Computed values

C-type Y₂O₃, Ti dopant on an Y site (TiY), most stable geometry for each charge state
functional: DD-r2SCAN
remark: the supercell may bias an open shell's anisotropy; not checked against measurements
rate of change of the formation energy with equibiaxial tensile strain in (001), charge -1, Fermi level at the top of the valence band: 30 meV/%
minimum ∂E_form/∂ε over orientations, uniaxial tension along [110] with lateral relaxation, charge state -1, Fermi level at E_v: 5 meV/%
formation energy change per unit tensile strain under [110] uniaxial stress, highest value over orientations, q = -1, E_F at the valence band maximum: 20 meV/%